DFT results

We ran HSE06-D3(BJ)//r²SCAN+rVV10 on the reaction AsH2C(CH3)3(g) → AsHC(CH3)3* + H* (dissociative adsorption; AsHC(CH3)3 goes to the Ga atom and H to the P atom) at the two atoms of one dimer (bare Ga and bare P) on clean GaP(001)-2×4 with mixed dimers (computational cell spanning 2.36 nm^2) (remark: not checked against measurements) and found that its adsorption energy before reaction (negative if bound) is -1.03 eV and its reaction energy (from the separated reactants to the product) is -1.28 eV.
We ran rev-vdW-DF2//r²SCAN+rVV10 on the etch step (*Ge)(*GeH)2GeCl + HCl(g) → (*GeH)2GeCl2 + *GeH (HCl breaking the Ge-Ge back bond) on Ge(110) with a monolayer of H (one on each outermost Ge atom) (lateral cell size: 1.36 nm²) (remark: not checked against measurements) and found that its adsorption energy before reaction (negative if bound) is -0.22 eV and its reaction energy (from the separated reactants to the product) is -0.11 eV.